First-principles data

| crystal | symmetry | system | method | remark | result |
|---|---|---|---|---|---|
| CuGe2Ni2Pd | P4mm | - | HSE03 | - | average DOS within approximately ±0.2 eV of the Fermi level 0.397 states/eV per atom |
| CGaMo2 | P-6m2 | - | DFT-r2SCAN | - | ρλ perpendicular to the c-axis 8.929 10⁻¹⁶ Ω m²; bulk resistivity × MFP, c direction 19.65 10⁻¹⁶ Ω m²; relative energy E_rel (reference: R3m structure) 60.64 meV/atom |
| Al2Ga3N4Sb | R3m | - | DFT-PBEsol | - | lowest Γ-point phonon frequency excluding acoustic modes (imaginary reported as negative) 32.37 cm^-1 |
| B2GaIn3P6 | P3m1 | at the lattice parameters of In3GaB2As6 | DFT-PBEsol | without LO-TO splitting | highest phonon wavenumber at q = 0 (without LO–TO splitting) 675 cm^-1 |
| In3Al2NAs4 | R3m | - | DFT-PBEsol | - | cell volume per atom 23.3 Å3/atom |
| MgSe4Zn3 | Pm | - | WC | - | electron band mass 0.11 m_e |
| MoSe4W | P-6m2 | - | r²SCAN+D3(BJ) | - | density 8.045 g/cm³; ⟨d_NN⟩ 2.527 angstrom; lattice parameter along the a axis 3.299 angstrom; c 13.04 angstrom; average distance from the W site to its 6 nearest neighbors 2.529 angstrom |
| CrHf4W | P4/mmm | - | SCAN+rVV10 | doubtful: it includes the strain energy of another functional's geometry | E_f 0.16 eV atom⁻¹ |